Computed values

With harmonic transition-state theory on optB88-vdW//rev-vdW-DF2, we obtain for the reaction Ir(EtCp)(cod)* → Ir(cod)* + (EtCp)* on Ir(211) precovered with 7.7 CO per nm² (1.82 nm² cell, cod: 1,5-cyclooctadiene) (remark: the same calculation in rev-vdW-DF2 missed its lab check on clean surfaces' barriers; DFT didn't follow the whole path; may be too fast, as any rise to the separated fragments isn't counted) a log10 of the forward rate constant in s⁻¹ at 200 °C of 2.9, a log10 of the forward rate constant in s⁻¹ at 300 °C of 4.7 and a log10 of the forward rate constant in s⁻¹ at 400 °C of 5.9. With DD-r2SCAN, we obtain for the C_i–Au_Si center in diamond cubic elemental silicon (space group Fd-3m) (total spin moment of 0 μB in the -1 charge state and 1 μB in the -2 charge state) (remark: the same atoms are lower as another defect; the spin is unsure; may be a broken-symmetry spin state) a (−/2−) double acceptor level above the valence band of 1.05 eV and a (−/2−) double acceptor level below the conduction band of 0.10 eV. With DFT-r2SCAN, we obtain for Zr_i in baddeleyite (zirconium(IV) oxide) (total spin moment of 0 μB in the +4 charge state and 1 μB in the +3 charge state) (remark: such values missed their lab check) a luminescence band width at 0 K for capture of an electron by the defect with charge +4 of 0.49 eV. With TASK on r2SCAN geometries, we obtain for Te-site-doped CdTe (F-43m) with 4.5×10²⁰ Br atoms per cm³ (3.12% of that sublattice) (regular array of uncharged dopant atoms, r2SCAN+rVV10-optimized cell of the undoped host, spin-orbit effects omitted) (remark: the same calculation in HSE06 missed its lab check; the sampled k-points may miss some valleys) an optical m* for n-type carriers of 0.402 mₑ and an unscreened plasma energy ħω_p of 1.24 eV. With DFT (LDA), we obtain for Na-Ga codoped zincblende ZnO with 4.17% and 4.17% of the cations replaced, respectively (no applied stress, one SQS realization with cell contents Zn44Na2Ga2O48) (remark: not checked against measurements) a relative energy with respect to the wurtzite phase of 23.6 meV per formula unit. Calculations on one H2 molecule in a-As2Se3 (saddle point at a single cell's diffusion bottleneck, whose center is 1.52 Å from the closest atom of the guest-free glass, closest contact d(H–Se) = 2.63 Å) with r2SCAN+rVV10 (remark: a learned potential made the glass) yield a net charge of the molecule from Bader analysis of -0.04 e, a molecular bond length of 0.751 angstrom, a displacement of the most displaced atom of the amorphous host of 1.53 angstrom and a ΔE_strain of the amorphous host of 0.26 eV. With r2SCAN+rVV10//rev-vdW-DF2, we obtain for the reaction Ru(dmpd)2* → Ru(CH3C(CH)CHC(CH2)CH3)(dmpd)* + H* on Ru(10-15) precovered with 5.9 CO per nm² (1.69 nm² cell, dmpd: 2,4-dimethylpentadienyl) (remark: the same calculation in rev-vdW-DF2 missed its lab check on clean surfaces' barriers; the top lies below the separated reactants or products) a forward activation barrier from the adsorbed reactant of -0.02 eV. With DFT-PBEsol, we obtain for a single B-step kink (close-packed step, triangular microfacet) on (111) of aluminium (Al) (space group Fm-3m) (unreconstructed, from vicinal (9 11 5), kink spacing 7.1 Å, terrace width 8.2 Å, averaged over Al atoms with coordination number 9 (cutoff 3.41 Å)) a displacement u⊥ from the bulk lattice site (normal to the vicinal plane, positive outwards) of 0.00 angstrom and an average bond length change relative to bulk of -0.6 %.